{"compound": "orthorhombic Mg2GeO4", "space_group": "Imma, #74", "method": "HSE06", "remark": "doubtful: it includes the strain energy of another functional's geometry", "relative energy vs. the Fd-3m polymorph [meV atom⁻¹]": 48.67}
{"compound": "trigonal SbAl3As4", "space_group": "P3m1, #156", "method": "GFN1-xTB (tight binding)", "remark": "without LO-TO splitting", "highest phonon wavenumber at q = 0 (without LO–TO splitting) [cm⁻¹]": 362}
{"compound": "rhombohedral ThOHI", "space_group": "R-3m, #166", "method": "vdW-DF2", "mean atomic volume [Å3/atom]": 21.7}
{"compound": "BTaO4", "space_group": "I41/amd", "method": "PET-OMAD-S (machine-learned potential)", "remark": "without LO-TO splitting", "highest phonon wavenumber at q = 0 (without LO–TO splitting) [cm⁻¹]": 975}